First-principles data

| crystal | case | method | remark | result |
|---|---|---|---|---|
| CHOH* on Ru(0001) at an EtCp precoverage of 1.3 nm⁻² | 1.59 nm² surface supercell | rev-vdW-DF2 | this method missed its lab check on clean surfaces; an adsorbed state may be short-lived | ΔEf (vs. CH4(g), H2O(g), H2(g)) 1.27 eV |
| interstitial fluorine in amorphous indium gallium oxide (In:Ga = 1:5) | site occupied as fluoride at defect charge -1, F bound 1.95 Å from Ga and 2.16 Å from In, electron chemical potential at the CBM, ½F2 reference state | HSE06 (relaxed in HSE06) | a learned potential made the glass; not checked against measurements; one site in one model | energy of formation for charge state -1 -3.77 eV |
| CH2CCC/NiSi(111) adsorption system (Ni/Si-terminated, precovered with 13.0 Si atoms nm⁻²) | 1.16 nm² surface supercell | r2SCAN+rVV10//rev-vdW-DF2 | the same calculation in rev-vdW-DF2 missed its lab check on clean surfaces; the surface itself rearranges | formation energy (reference species: CH4(g), H2(g)) 6.81 eV; change in adsorption energy relative to the clean surface (positive = weaker binding) 1.55 eV |
| CH3C(O)CHC(CH2)O adsorbate on Rh(211) | - | rev-vdW-DF2 | this method missed its lab check | ΔEf (vs. CH4(g), H2O(g), H2(g)) 3.94 eV |
| a-InGaZnO4 (cooled at 3 K/ps) with interstitial O | at a site where it rests at charge 0 as a peroxide ion, with O bonded to Ga at 2.04 Å, Zn at 2.13 Å, In at 2.27 Å, and O bonded to In at 2.16 Å, In at 2.20 Å, Fermi level at the conduction band minimum, against ½O2 | r2SCAN | a learned potential made the glass; not checked against measurements, and a related check on crystals missed; one site in one model | energy of formation for charge state -2 -0.76 eV |
| interstitial fluorine in amorphous indium gallium oxide (In:Ga = 1:1) | site where it relaxes to a fluoride ion in charge state -1, F coordinated to two In atoms at 2.16 and 2.18 Å, EF at the CBM, relative to ½F2 | HISS | a learned potential made the glass; not checked against measurements; one site in one model; includes a lasting rearrangement of the glass | energy of formation for charge state -1 -3.71 eV |
| C adatom on the Ir(111) surface with an initial CH areal density of 3.9 nm⁻² | 1.03 nm² surface supercell | optB88-vdW//rev-vdW-DF2 | the same calculation in rev-vdW-DF2 missed its lab check on clean surfaces | formation energy (reference species: CH4(g), H2(g)) 1.80 eV; change in adsorption energy relative to the clean surface (positive = weaker binding) 0.34 eV |
| Al(CH3)F adsorbate on Mo(111) | - | RPBE//rev-vdW-DF2 | the same calculation in rev-vdW-DF2 missed its lab check; some starts fell apart, so it may be short-lived | ΔE_form (ref. Al(s), CH4(g), HF(g), H2(g)) -2.25 eV |
| nitrogen incorporated in place of oxygen in an amorphous In-Zn-O network (In-to-Zn ratio of 2 to 1) | substituting for O that had In neighbors at 2.09, 2.22 and 2.25 Å and one Zn at 2.47 Å, Fermi energy at the conduction band edge, with respect to ½N2 and ½O2 | r2SCAN | a learned potential made the glass; not checked against measurements, and a related check on crystals missed; a single hole may be bound too weakly; one site in one model | energy of formation for charge state 0 4.70 eV |
| TiHNCl adsorbed on N/Ti-terminated TiN(100) | - | RPBE//rev-vdW-DF2 | the same calculation in rev-vdW-DF2 missed its lab check | ΔE_form (ref. Ti(s), HCl(g), NH3(g), H2(g)) -1.81 eV |
| Ir(CH2CHCH2)(CH2CHCH)(ads) on IrAl(110) with Al/Ir termination | - | rev-vdW-DF2 | this method missed its lab check | energy of formation from Ir(s), CH4(g) and H2(g) 4.98 eV |
| O-vacancy defect in a-In-Ga-Zn-O of metal composition In:Ga:Zn = 1:4:1 (atomic) | site mean, EF set to the CBM, μ = ½E(O2) | DD-PBE0 | a learned potential made the glass; not checked against measurements | energy of formation for charge state +2 5.09 eV |
| Mo((CH3)3CNH)((CH3)3CN)(NH) adsorbed on Mo/N-terminated β-Mo2N(001) | - | r2SCAN+rVV10//rev-vdW-DF2 | the same calculation in rev-vdW-DF2 missed its lab check | ΔE_form (ref. Mo(s), CH4(g), NH3(g), H2(g)) 3.08 eV |
| a Ge vacancy near the interface of SiO2 on Si0.75Ge0.25(001) strained to Si | 2.1 Å into the Si0.75Ge0.25 from interface 1, at a site bonded to 1 Ge + 3 Si, Fermi level at the VBM of Si0.75Ge0.25, against Ge | HSE06 | one site in one model; the defect moves or rebonds away from this site; includes a wider rearrangement of the stack; not checked against measurements | formation energy for a defect charge of 0 1.94 eV |
| Al(C2H5)I adsorbed on Al-terminated θ-CuAl2(001) | - | r2SCAN+rVV10//rev-vdW-DF2 | the same calculation in rev-vdW-DF2 missed its lab check | ΔE_form (ref. Al(s), CH4(g), HI(g), H2(g)) -0.63 eV |
| atomic carbon adsorbed on Si-terminated CoSi2(111) | - | rev-vdW-DF2 | this method missed its lab check; the surface itself rearranges | formation energy (reference species: CH4(g), H2(g)) 2.83 eV |